{"formula": "hydroxylated m-ZrO2(-111), bridging OH coverage 4.5 nm⁻²", "case": "bis(cyclopentadienyl)dimethylhafnium adsorbed, 1.33 nm² cell", "xc": "r2SCAN+rVV10", "remark": "not checked against measurements; includes a rearrangement of the surface", "E_ads of the molecule (negative = bound) [eV]": -1.08}
{"formula": "a-Ga-Zn-O (cation ratio Ga:Zn = 2:1)", "case": "Zn atom (bonded to 4 O; 2.53 Å from the defect) at interstitial H (charge -1; as a hydroxyl; nearest metals Zn at 2.4 Å, Zn at 2.5 Å, Zn at 2.6 Å, Zn at 2.8 Å and Ga at 2.8 Å)", "xc": "LAK on r2SCAN geometries", "remark": "such values missed their lab check; a learned potential made the glass; metals trap two of the electrons, and in HSE06 such forms are almost never as stable as charge +1; includes a lasting rearrangement of the glass", "electric quadrupole interaction constant C_Q(⁶⁷Zn) [MHz]": 29.4}
{"formula": "Al-doped tetragonal ZrO2 (P42/nmc, 12.5% cation substitution, 3.12% of O sites vacant for charge compensation) with dopants sequentially filling adjacent cation planes perpendicular to the b axis of the polar phase", "case": "stress-free, Zr28Al4O62 cell", "xc": "GGA-PBEsol", "remark": "not checked against measurements", "calculated electronic band gap (counting any defect levels) [eV]": 3.87}
{"formula": "a-In-Ga-O (cation ratio In:Ga = 1:2)", "case": "O atom (bonded to 2 In and 1 Ga; 3.92 Å from the defect) at an O vacancy (charge +2; the missing O was bonded to 1 In and 2 Ga; nearest metals Ga at 2.1 Å, In at 2.1 Å, Ga at 2.2 Å, Ga at 2.6 Å and Ga at 3.4 Å)", "xc": "r²SCAN", "remark": "such values missed their lab check; a learned potential made the glass; includes a lasting rearrangement of the glass", "NQCC C_Q for ¹⁷O [MHz]": 5.41, "quadrupolar asymmetry": 0.26}